Simulation summary

With DFT-HSE06, we obtain for a (110) slab of tetragonal LaMg5Sr4 (space group #123) (t_film = 5.7 Å) a WF of 2.77 eV.

With DFT-HSE06, we obtain for a (100) slab of monoclinic RbO2F2 (space group #12) (t_film = 10.0 Å) a WF of 6.72 eV.

With DFT-r2SCAN, we obtain for a (100) slab of tetragonal SnRhIrLaP (space group #129) (t_film = 6.2 Å) a WF of 3.94 eV.

Calculations on a (110) slab of cubic ZnPtHfMg (space group #216) (t_film = 9.1 Å) with SCAN+rVV10 yield a WF of 4.29 eV.

Calculations on a (100) slab of orthorhombic Pt2Ca2Ge (space group #43) (t_film = 7.3 Å) with r2SCAN+SOC yield a WF of 3.56 eV.

Calculations on a (100) slab of tetragonal Ni2Zr2Sc (space group #127) (t_film = 10.9 Å) with MS0 yield a WF of 3.83 eV.

With r2SCAN+SOC, we obtain for a (110) slab of tetragonal ZnPt5Rh4 (space group #123) (t_film = 5.8 Å) a WF of 5.26 eV.

Calculations on a (100) slab of tetragonal Au3Pd4Sc (space group #139) (t_film = 10.2 Å) with DFT-r2SCAN yield a WF of 4.75 eV.

Calculations on a (010) slab of monoclinic SnNiPd (space group #11) (t_film = 9.4 Å) with DFT-PBEsol yield a WF of 4.63 eV.

With BEEF-vdW, we obtain for a (001) slab of orthorhombic NbTi2Si6 (space group #21) (t_film = 19.7 Å) a WF of 4.05 eV.

With DFT (LDA), we obtain for a thin film exposing the (110) face of ScSbSe (~11 Å thick, indexed on the ordered crystal's axes, outermost Sc replaced by Al) a WF of 4.11 eV.

Calculations on a neutral S vacancy (next to 1 Sn and 2 Ta) in a sheet of TiSn2TaS8 (36-atom cell) with r2SCAN+SOC (remark: doubtful) yield a WF of 5.49 eV.

With r2SCAN+SOC, we obtain for a (001) slab of tetragonal Al6Ta (space group #139) (t_film = 14.3 Å) a WF of 4.43 eV.

With DFT-HSE06, we obtain for a (10-10) slab of trigonal Al3Ru6TaTi2 (space group #164) (t_film = 11.1 Å) a WF of 4.13 eV.

Calculations on a (010) slab of monoclinic FeMnSc2CGe2 (space group #8) (t_film = 9.2 Å) with DFT-r2SCAN (remark: doubtful) yield a WF of 4.03 eV.

Calculations on the (100) surface of SrCa2Pd2 (space group P4/mbm) (15.8 Å film) with DFT-PBEsol yield a WF of 2.95 eV.